Simulation summary

Crystal  Case  Theory  Remark  Result
bare Pnma-NiSi(010) (shortest cell edge along b)  surface Ni atom (bonded to H and 4 Si, and to Ge of the adsorbate; 0.3 Å above the adsorbate-free surface's top heavy atom) beside intact adsorbed GeH4, at a coverage of 0.89/nm²  r2SCAN+rVV10  the thin slab distorts; the surface is metastable, as it has a lower form; partly dissociated, with a bond stretched by over 18%; at best metastable, as a reacted form is lower  bond length Ni-H 1.58 Å; shortest bond length Ni-Si 2.27 Å; longest bond length Ni-Si 2.42 Å; bond length Ni-Ge (to the adsorbate) 2.35 Å
bare NiAl(110)  surface Ni atom (bonded to H, 6 Al and 4 Ni; 0.1 Å below the adsorbate-free surface's top heavy atom; one of 2 alike) beside adsorbed atomic H, coverage 1.08 per nm²  r2SCAN+rVV10  -  bond length Ni-H 1.68 Å; shortest bond length Ni-Al 2.40 Å; longest bond length Ni-Al 2.52 Å; shortest bond length Ni-Ni 2.71 Å; longest bond length Ni-Ni 2.92 Å